Calculated properties

| formula | functional | Al-I bond length within the adsorbate [Å] |
|---|---|---|
| AlCpI adsorbed on Al/Sc-terminated Al3Sc(111) | rev-vdW-DF2 | 3.01 |